* monoclinic Cu2SiS3: r2SCAN hole Fröhlich mass 1.2 m_e, Fröhlich-model mass m* of conduction electrons 0.30 m_e
* Cu2BaO2 (I4_1/amd, No. 141): r2SCAN hole Fröhlich mass 1.6 m_e, Fröhlich-model mass m* of conduction electrons 0.39 m_e
* Ge4SeS3 (P-1, No. 2): r2SCAN hole Fröhlich mass 1.2 m_e, Fröhlich-model mass m* of conduction electrons 0.47 m_e
* AlAgSi3O8 (P-1, No. 2): r2SCAN hole Fröhlich mass 16 m_e, Fröhlich-model mass m* of conduction electrons 0.54 m_e
* Zn2Ba2AsPO (Cm, No. 8): r2SCAN hole Fröhlich mass 0.67 m_e, Fröhlich-model mass m* of conduction electrons 0.38 m_e
* luzonite Ga3AlAs4 (P-43m): r2SCAN hole Fröhlich mass 0.43 m_e, Fröhlich-model mass m* of conduction electrons 0.079 m_e
* InGeS3 (P-31m, No. 162): r2SCAN hole Fröhlich mass 1.7 m_e, Fröhlich-model mass m* of conduction electrons 0.21 m_e
* Ga4Sb3As (I-42m): r2SCAN hole Fröhlich mass 0.30 m_e, Fröhlich-model mass m* of conduction electrons 0.033 m_e
* zinc-blende AlAs (F-43m, No. 216): r2SCAN hole Fröhlich mass 0.60 m_e, Fröhlich-model mass m* of conduction electrons 0.34 m_e
* anhydrite (CaSO4) (Cmcm, No. 63): r2SCAN hole Fröhlich mass 4.8 m_e, Fröhlich-model mass m* of conduction electrons 0.53 m_e
* AlIn7Sb8 (F-43m, No. 216): r2SCAN hole Fröhlich mass 0.34 m_e, Fröhlich-model mass m* of conduction electrons 0.024 m_e
* ilmenite-type SnZnO3 (R-3, No. 148): r2SCAN hole Fröhlich mass 3.6 m_e, Fröhlich-model mass m* of conduction electrons 0.23 m_e
* monoclinic As2Se3: r2SCAN hole Fröhlich mass 1.1 m_e, Fröhlich-model mass m* of conduction electrons 0.86 m_e
* chalcopyrite AlGaAs2 (I-42d, No. 122): r2SCAN hole Fröhlich mass 0.49 m_e, Fröhlich-model mass m* of conduction electrons 0.24 m_e
* InBiSe3 (R3m, No. 160): r2SCAN hole Fröhlich mass 0.77 m_e, Fröhlich-model mass m* of conduction electrons 0.19 m_e
* arsenopyrite-type RhP2: r2SCAN hole Fröhlich mass 0.41 m_e, Fröhlich-model mass m* of conduction electrons 1.8 m_e
* delafossite AlAgO2 (R-3m, No. 166): r2SCAN hole Fröhlich mass 2.0 m_e, Fröhlich-model mass m* of conduction electrons 0.60 m_e
* Zn2SrAs2 (P-3m1, No. 164): r2SCAN hole Fröhlich mass 0.30 m_e, Fröhlich-model mass m* of conduction electrons 0.22 m_e
* Ba5SrO6 (C2/m): r2SCAN hole Fröhlich mass 1.7 m_e, Fröhlich-model mass m* of conduction electrons 0.54 m_e
* NiSrLi2H6 (C2/m, No. 12): r2SCAN hole Fröhlich mass 0.69 m_e, Fröhlich-model mass m* of conduction electrons 0.80 m_e
* Ba4Te2SeS (P2/m, No. 10): r2SCAN hole Fröhlich mass 0.67 m_e, Fröhlich-model mass m* of conduction electrons 0.44 m_e
* ZnMgSe2 (P-4m2, No. 115): r2SCAN hole Fröhlich mass 0.98 m_e, Fröhlich-model mass m* of conduction electrons 0.17 m_e
* Mo2AlLiO8 (P-1, No. 2): r2SCAN hole Fröhlich mass 11 m_e, Fröhlich-model mass m* of conduction electrons 8.0 m_e
* SrSi2O5 (Cmce, No. 64): r2SCAN hole Fröhlich mass 3.4 m_e, Fröhlich-model mass m* of conduction electrons 0.45 m_e
* alpha-Si3N4: r2SCAN hole Fröhlich mass 3.2 m_e, Fröhlich-model mass m* of conduction electrons 0.80 m_e
* AlGaAg2O4 (P-3m1, No. 164): r2SCAN Fröhlich-model mass m* of conduction electrons 0.45 m_e
* chalcopyrite CdSiAs2: r2SCAN hole Fröhlich mass 0.22 m_e, Fröhlich-model mass m* of conduction electrons 0.077 m_e
* β-NaFeO2-type CdGeN2: r2SCAN hole Fröhlich mass 2.1 m_e, Fröhlich-model mass m* of conduction electrons 0.15 m_e
* InGe2TaO8 (I-4m2): r2SCAN hole Fröhlich mass 3.8 m_e, Fröhlich-model mass m* of conduction electrons 0.36 m_e
* tetragonal YOF: r2SCAN hole Fröhlich mass 2.5 m_e, Fröhlich-model mass m* of conduction electrons 0.55 m_e
* 3R-MoSeS: r2SCAN hole Fröhlich mass 0.82 m_e, Fröhlich-model mass m* of conduction electrons 0.67 m_e
* beta-SrCN2: r2SCAN hole Fröhlich mass 1.2 m_e, Fröhlich-model mass m* of conduction electrons 0.58 m_e